compound	space group	system	functional	remark	result
AlRu2Y2	Immm	(110)-oriented surface	RPBE	-	DFT-RPBE adsorption energy E_ad of molecularly adsorbed N2 -1.08 eV
Zr4P5Se3	P4mm	-	the RPA on formation and cohesion (on r2SCAN's orbitals)	from hcp Zr	RPA formation energy -1.20 eV atom⁻¹
Be-doped CuGaSe2 (10^15 cm⁻³) grown at 350 °C with an anion share of 1 and a Cu share of 0.5	-	-	HSE (33% exact exchange)	-	acceptor level above the valence band maximum 0.0408 eV
LaGaBr6	P2	-	HSE06	-	volume 37.3 Å³/atom
CsInMo2O8	P-3m1	-	r²SCAN	-	net magnetic moment μ 0.00 μB/atom
GeO2 doped to 10^15 cm⁻³ with aluminum, grown at 1010 °C in 10^0 bar of hydrogen with the anion chemical potential a fraction 1 of the way from the anion-poor to the anion-rich limit, and subsequently annealed at 1000 °C	-	-	r2SCAN	hydrogen from H2 or its compound with the anion, whichever gives it the lower chemical potential; an upper limit	base-10 logarithm of the compensating charge per cubic centimeter 12
Sn4Pb5Te10	P4/m	-	r²SCAN	-	D_calc 7.14 g/cm³; ΔE vs. competing phases 54 meV/atom; E_coh 2.95 eV atom⁻¹; D(E_F) 0.58 per eV per atom
Be2RuSi	F-43m	-	r²SCAN	-	volume 10.7 Å³/atom
La2GeCl2	P-3m1	-	r2SCAN+rVV10	-	calculated smallest valence-to-conduction band separation at the same k-point 0.79 eV
Al2GaB3	P-3m1	-	r²SCAN	-	volume 10.7 Å³/atom
Mg3Li	P4/mmm	-	r²SCAN	-	net magnetic moment μ 0.00 μB/atom
Al2TeS2	I41md	sulfur-site phosphorus	the study of a defect (r2SCAN+rVV10, against HSE06's band edges)	-	defect formation energy E_f (E_F at midgap, most favorable chemical potentials) 0.64 eV
AlHO	I4/mmm	-	HSE06	-	calculated smallest valence-to-conduction band separation at the same k-point 5.97 eV
Th3Rh2B2C3	I4/mmm	(110) surface	r²SCAN	-	surface energy σ 1.50 J/m2
CuGeI3	P21/m	-	r2SCAN+rVV10	-	calculated bandgap energy 0.83 eV
ZnTlAsS3	Cmce	-	r2SCAN+rVV10	-	D_calc 5.21 g/cm³; ΔE vs. competing phases 16 meV/atom; E_coh 3.25 eV atom⁻¹